{"formula": "the reaction Mo(cyclo[C(CHCH3)CHCHCHCHCH])(PhEt)* → Mo(PhEt)* + cyclo[C(CHCH3)CHCHCHCHCH]* on Mo(111)", "case": "PhEt: ethylbenzene", "xc": "RPBE//rev-vdW-DF2", "remark": "the barrier may be too low, as DFT didn't follow the whole path", "activation energy (E_a) relative to the adsorbed reactant state [eV]": 0.43}
{"formula": "the reaction Ru(CH3C(CH2)CHC(CH2)CH2)(EtCp)* → Ru(EtCp)* + CH3C(CH2)CHC(CH2)CH2* on Ru(10-15)", "xc": "optB88-vdW//rev-vdW-DF2", "remark": "the same calculation in rev-vdW-DF2 missed its lab check", "activation energy (E_a) relative to the adsorbed reactant state [eV]": 0.14}